1. LaVO3 [Pnma], no spin: DFT (PBE) unit cell dimension a 5.529 Å, lattice parameter b 7.790 Å, c-axis length 5.515 Å, density ρ 6.650 g/cm^3, ⟨dNN⟩ 2.077 Å; vs expt.: LaVO3 (Pnma): a = 5.554, c = 7.85 Å (Guinier X-ray diffraction, on the paper's own axes)